Computed values

Compound, System, Functional, Remark, Result
S vacancy with added Cl near the interface of amorphous SiO2 on monolayer MoS2, "distance to interface 1 = 1.5 Å, in 1L-MoS2", HISS, one site in one model; the same calculation in HSE06 missed its lab check, "Et − EV (+1/0, ML MoS2) 1.25 eV; Et − EV (0/-1, ML MoS2) 1.97 eV"
S on O's site near the interface of amorphous HfO2 on monolayer MoS2, "0.9 Å into the amorphous HfO2 from interface 2, at a site bonded to 3 Hf", HISS, one site in one model; a metastable level in HSE06; a nearby site is lower; a lower state of another sort isn't counted; includes a wider rearrangement of the stack; not converged with the cell's size; the same calculation in HSE06 missed its lab check, "Et − EV (+3/+2, ML MoS2) 0.18 eV"